Simulation summary

Formula  Symmetry  Case  Theory  Remark  Result
rutile TiO2  P4_2/mnm  substitutional rhenium impurity at the titanium site (Re_Ti), μ_tot(q = +1) = 2 μB, μ_tot(q = 0) = 3 μB, q = +1 in a metastable atomic configuration  DD-r²SCAN  the carrier changes its orbital on the way; depends on the cell's size; the host also self-traps holes; from an extrapolated curve; such barriers missed their lab check, and real ones can be far lower  classical capture barrier from the configuration-coordinate curves (hole capture at charge 0) 0.68 eV
α-Al2O3  -  yttrium–vacancy defect pair (Y_Al–Vac_O), μ_tot(q = +2) = 0 μB, μ_tot(q = +1) = 1 μB, q = +2 in a metastable atomic configuration  HISS  such barriers missed their lab check, and real ones can be far lower  classical capture barrier from the configuration-coordinate curves (hole capture at charge +1) 1.10 eV; Marcus capture barrier (hole capture at charge +1) 1.04 eV
hexagonal La2O3  P-3m1  Ge on La's site, net spin 1 μB at charge 0 and 0 μB at charge -1, in a metastable form at charge 0  hybrid DFT (HSE06)  one charge is never the lowest (negative U); such barriers missed their lab check, and real ones can be far lower  classical capture barrier from the configuration-coordinate curves (electron capture at charge 0) 0.48 eV; Marcus capture barrier (electron capture at charge 0) 0.48 eV
ferroelectric orthorhombic HfO2  -  substitutional carbon impurity at the oxygen site (C_O), O site surrounded by 4 Hf atoms averaging 2.18 Å away, m_tot(q = -1) = 1 μB, m_tot(q = -2) = 0 μB  hybrid DFT (HSE06)  such barriers missed their lab check, and real ones can be far lower  classical capture barrier from the configuration-coordinate curves (electron capture at charge -1) 0.87 eV; Marcus capture barrier (electron capture at charge -1) 0.87 eV; Marcus capture barrier (hole capture at charge -2) 0.97 eV